Simulation summary

Calculations on a surface Hf atom (bonded to 5 O and N, and to O of the adsorbate; 1.2 Å below the adsorbate-free surface's top heavy atom) beside intact adsorbed HCOOH on aminated m-HfO₂(001) with 3.8 bridging NH₂/nm² and 3.8 bridging OH/nm² (adsorption density 0.95 nm⁻²) with HSE06 ΔSCF on r2SCAN+rVV10 geometries (remark: its lab check passed, but had no case like this; the surface is metastable, as it has a lower form; its calibration, in a metal, may not carry over; at best metastable, as a reacted form is lower; less sure for a transition metal in a compound) yield a Hf 4f7/2 BE (vs. E_vac of the adsorbate-free surface, one-point calibration to experiment) of 20.69 eV. Calculations on a Hf atom (in a molecule with no bond to the surface; bonded to O and 11 C) of intact adsorbed Hf(MeCp)2Me(OMe) on α-cristobalite SiO2(101) with 2.4 OSiMe3 and 2.4 OH per nm² (coverage 0.61 per nm²) with HSE06 ΔSCF on r2SCAN+rVV10 geometries (remark: its lab check passed, but had no case like this; one of several forms of this termination; its calibration, in a metal, may not carry over; less sure for a transition metal in a compound) yield a Hf 4f7/2 BE (vs. E_vac of the adsorbate-free surface, one-point calibration to experiment) of 19.98 eV. Calculations on a Hf atom (in a molecule with no bond to the surface; bonded to 4 O) of intact adsorbed Hf(OMe)4 on ruthenium (0001) bearing a complete H adlayer in the fcc positions (adsorption density 0.99 nm⁻²) with RPBE ΔSCF on r2SCAN+rVV10 geometries (remark: its lab check passed, but had no case like this; its calibration, in a metal, may not carry over; the hole is probably overscreened in this small cell; less sure for a transition metal in a compound) yield a Hf 4f7/2 core-level binding energy relative to E_F (calibrated against one experimental peak) of 15.96 eV.